Computed values

Within r2SCAN+D3(BJ), Rh$_{4}$ScLa$_{2}$Ge$_{3}$ (C222, no. 21) is found to have a DOS near E$_{F}$ (about ±0.4 eV) of 0.573 states/eV per atom.